Formula & Space group & Method & Volume [Å³ per atom] \\
\hline
Sr2NbO4 & I4/mmm & SCAN+rVV10 & 14.5 \\